Simulation summary

AgCuHf<sub>2</sub>K<sub>2</sub>Se<sub>6</sub> (#38), constrained to the K<sub>2</sub>CuAgHf<sub>2</sub>S<sub>6</sub> lattice
functional: DFT (PBEsol)
photon energy at which the absorption coefficient reaches 10 μm⁻¹: 1.754 eV
reflectance at 589 nm: 38.30 %
refractive index n (λ = 589 nm): 3.944
Im(ñ) at 589 nm: 1.062
refractive index n (λ = 193 nm): 1.936
Im(ñ) at 193 nm: 1.713

AgPt4Zn3 (I4/mmm)
functional: HLE17
calculated energy gap: 0.00 eV

wurtzite cadmium sulfide (#186), under uniaxial strain of +0.5% in the [1-100] direction
functional: mBEEF
reciprocal of the direction-averaged inverse hole effective mass: 0.435 mₑ
strain energy E<sub>s</sub>: 0.050 meV per atom
applied uniaxial stress (σ > 0 for tension): 0.258 GPa
expt.: unstrained CdS (P63mc): hole mass = 0.8 m_e (300 K)

GeHg<sub>4</sub>STe<sub>4</sub> (#107)
functional: DFT (PBEsol)
mean density of states in a window of roughly ±0.2 eV centred on E<sub>F</sub>: 0.370 states/eV per atom